DFT results

Compound & Space group & System & Method & Remark & Result \\
\hline
methylated amorphous SiO$_{2}$ with 2.8 × 10¹⁴ Si-CH$_{3}$/cm² and 1.4 × 10¹⁴ OH/cm² (SiOCH model) & - & pinacolborane adsorbed, lateral cell area: 1.45 nm² & transition-state theory on ωB97M-V//r2SCAN+rVV10 & not checked against measurements; one patch of a glass that a learned potential made; the slab may have a lower form & Arrhenius parameter E$_{a}$ of molecular desorption at 250 °C 0.72 eV; base-10 logarithm of the rate constant for desorption of the intact molecule in s⁻¹ at 150 °C 8.8; base-10 logarithm of the rate constant for desorption of the intact molecule in s⁻¹ at 250 °C 10.4; base-10 logarithm of the rate constant for desorption of the intact molecule in s⁻¹ at 350 °C 11.5; base-10 logarithm of the rate constant for desorption of the intact molecule in s⁻¹ at 450 °C 12.3 \\
AlN(0001), with NH2 on three in four of the top Al atoms and NH3 on the rest, carrying the product of N-H* + RuO4 → N-RuO3(OH)* & - & reaction RuO3(OH)* + H2 → (RuO3(OH)·H2)* (with its H-H bond parted), 10 Pa gas pressure, 1.00 nm² cell & transition-state theory on r2SCAN+rVV10 & not checked against measurements; a higher saddle may lie on the way; a structure isn't fully relaxed; the polar slab has an unscreened field; the reference surface relaxed to a lower form; the surface rearranged as it relaxed & log₁₀ of the net reaction rate per surface site (s⁻¹) at 150 °C, side reactions ignored -3.2; log₁₀ of the net reaction rate per surface site (s⁻¹) at 250 °C, side reactions ignored -2.1; log₁₀ of the net reaction rate per surface site (s⁻¹) at 350 °C, side reactions ignored -1.4; log₁₀ of the net reaction rate per surface site (s⁻¹) at 450 °C, side reactions ignored -0.8 \\
transfer of the cyclic ligand from Co(cyclo[CCHCHCHCH])* to the Si-terminated CoSi$_{2}$(111) surface, leaving a bare Co adatom & - & - & optB88-vdW//rev-vdW-DF2 & this method puts whole depositions too far uphill & reaction energy with each species adsorbed separately 0.42 eV \\
appearance of Cl⁺ from gaseous HfCl$_{2}$Br under electron impact (co-products: HfClBr + 2 e⁻) & - & - & CCSD(T)//ωB97X-D3(BJ) & not checked against measurements & E$_{th}$ (thermochemical, 0 K) 18.00 eV \\
calcium and niobium co-doped tetragonal-phase HfO$_{2}$ (P42/nmc), at 3.12% and 6.25% of cation sites, respectively & - & σ = 0, single SQS configuration, Hf$_{29}$Nb$_{2}$CaO$_{64}$ & r2SCAN+rVV10 & not checked against measurements; the tetragonal cell is distorted, and is tetragonal only on average & shortest edge length of the pseudo-cubic unit cell 5.073 angstrom; intermediate pseudo-cubic cell parameter 5.080 angstrom; pseudocubic long-axis length 5.139 angstrom \\
non-crystalline Ga-Zn oxide of metal composition Ga:Zn = 1:5 & - & Ga atom (neighbours O at 1.80, 1.81 and 1.87 Å; nearest metal Ga at 2.67 Å; 1.4 Å from the defect) at an O vacancy (charge +1; the missing O was bonded to 2 Ga and 1 Zn; nearest metals Ga at 1.4 Å, Ga at 1.7 Å, Zn at 2.6 Å, Zn at 3.1 Å and Zn at 3.2 Å) & r²SCAN & not checked against measurements; a learned potential made the glass; the structure isn't a minimum in HSE06; this method's Ga and In couplings were 30 to 70% too small in two measured radicals; the isotropic part lacks core polarization; this form is never the stable one in HSE06 & isotropic component of the ⁶⁹Ga hyperfine coupling tensor 619 MHz; ⁶⁹Ga principal HFCC (smallest in magnitude) 560 MHz; ⁶⁹Ga hyperfine coupling A$_{yy}$ (intermediate-magnitude principal value) 564 MHz; principal value of A(⁶⁹Ga) with the largest magnitude 734 MHz \\
defect complex V_O + 2 H near the heterointerface of an amorphous HfO$_{2}$ film on amorphous InGa$_{3}$Zn$_{2}$O$_{8}$ & - & at a depth of 1.0 Å in amorphous HfO$_{2}$ from interface 1 & HISS & one site in one model; a metastable level in HSE06; the passivant doesn't stay bonded at the defect; the same calculation in HSE06 missed its lab check & E$_{t}$ − E$_{v}$ (+3/+2), a-InGa$_{3}$Zn$_{2}$O$_{8}$ 1.36 eV \\
reactant complex of the gas-phase reaction HfCpCl3 + SiH(NH2)3 → HfHCpCl2 + SiCl(NH2)3 & - & singlet; second reactant: a molecular model of a hydride on nitride; surface modeled: silicon nitride & ωB97X-D3(BJ) & - & d(Si–Cl) for the bond formed by the reaction 3.21 angstrom; Mayer bond order of the Si–Cl bond formed in the reaction 0.06 \\
cubic tungsten (W) & Im$\bar{3}$m & O hopping between interstitial positions, p(H$_{2}$O) = p(H$_{2}$) = 1 bar, assuming a dilute solution and no compound formation & PBEsol + harmonic transition-state theory on rescaled r2SCAN geometries and vibrations & the same calculation in r2SCAN missed its lab check on diffusivities & log₁₀[Φ/(atoms m⁻¹ s⁻¹)] at 100 °C -24.1; log₁₀[Φ/(atoms m⁻¹ s⁻¹)] at 400 °C -4.3; log₁₀[Φ/(atoms m⁻¹ s⁻¹)] at 800 °C 5.0 \\
surface reaction Ir(CH$_{2}$CHCH$_{2}$)(CO)$_{3}$(ads) + H(ads) → Ir(CO)$_{3}$(ads) + CH$_{3}$CHCH$_{2}$(ads) on Ir(211) & - & - & harmonic transition-state theory on rev-vdW-DF2 & this method missed its lab check on barriers; only an estimate, as no saddle converged & log10 of the backward rate constant in site⁻¹ s⁻¹ at 300 °C and unit coverages -6.1 \\
m-Hf$_{0.5}$Zr$_{0.5}$O$_{2}$ (111) slab in vacuum (P21/c, 5 cation layers) & - & layered Hf/Zr ordering, 3 adsorbed NH$_{3}$ per face, 49 Å² surface cell & r2SCAN+rVV10 & not checked against measurements; sensitive to the arrangement of H & ⟨d(NH$_{2}$–cation)⟩ for NH$_{2}$ bound to 1 cation (higher-vacuum-level surface) 2.24 angstrom; atoms-in-molecules (AIM) charge averaged over NH$_{2}$ species bonded to 1 cation on the face with the higher-lying vacuum level -0.66 e; ⟨d(NH$_{3}$–cation)⟩ for NH$_{3}$ bound to 1 cation (higher-vacuum-level surface) 2.38 angstrom; atoms-in-molecules (AIM) charge averaged over NH$_{3}$ species bonded to 1 cation on the face with the higher-lying vacuum level 0.05 e; mean bond length of oxygen with 2 cation neighbours on the face of higher vacuum level E$_{vac}$ 2.03 angstrom; average Bader charge of O bonded to 2 cations at the surface with the higher vacuum level -1.30 e \\
gaseous TaF4(SMe) & - & name: tetrafluoro(methanethiolato)tantalum & ωB97M-V//ωB97X-D3(BJ) & - & contribution of tantalum 5d atomic orbitals to the molecular orbital holding the excess electron in the relaxed anion 70 %; contribution of fluorine 2p atomic orbitals to the molecular orbital holding the excess electron in the relaxed anion 14 %; proportion of the added electron's orbital lying outside the occupied shells of the free atoms at the optimized anion geometry 10 %; RMS orbital radius of the additional electron in the relaxed negative ion 1.6 angstrom \\
bare Co(0001) surface & - & reaction Ru(tmm)(CO)3 → Ru(tmm)(CO)2* + CO* (Ru(tmm)(CO)3 = tricarbonyl(trimethylenemethane)ruthenium) at a full inhibitor layer of acetylacetone (enol) (bound by Hacac → C5H7O2* + ½ H2; 2.7 per nm²), less one molecule per cell,, 10 Pa gas pressure, 1.47 nm² cell & transition-state theory on rev-vdW-DF2//r2SCAN+rVV10 & not checked against measurements; a higher saddle may lie on the way; from a constrained structure, not a true saddle; with estimated vibrations & log10 of the forward rate constant from the adsorbed state (s⁻¹) at 250 °C 7.3 \\
H_i defect in amorphous Ga-Zn oxide, cation ratio Ga:Zn = 1:2 & - & sample #1, 156 atoms & HSE06 (relaxed in HSE06) + transition-state theory with r2SCAN prefactors & a learned potential made the glass; the activation energy is too high, to judge by measurements & log10 D (cm²/s) at 100 °C, q = +1 -18.2; log10 D (cm²/s) at 200 °C, q = +1 -14.8; log10 D (cm²/s) at 300 °C, q = +1 -12.5; log10 D (cm²/s) at 400 °C, q = +1 -11.0 \\
polar Pca2₁ Hf$_{0.5}$Zr$_{0.5}$O$_{2}$ containing Ca on 3.12% of cation sites together with compensating O-site vacancies on 1.56% of O sites & - & uniform switching with polar-spacer interchange, (111) film, ε$_{biax}$ = 0%, one quasirandom Zr$_{16}$Hf$_{15}$CaO$_{63}$ cell & r2SCAN+rVV10 & - & saddle-point volume per cation site 33.69 Å^3; calculated bandgap energy (at the transition state) 4.33 eV \\
pristine Ru(0001) & - & Nb atom (bonded to 5 Cl, and to 3 Ru of the surface) of intact adsorbed NbCl5, adsorbed at an areal density of 0.99/nm² & r2SCAN ΔSCF on r2SCAN+rVV10 geometries & its lab check passed, but had no case like this; its calibration, in a metal, may not carry over; less sure for a transition metal in a compound & Nb 3d5/2 core-electron binding energy (CEBE) from E$_{F}$ on a scale anchored to one measured line 204.32 eV \\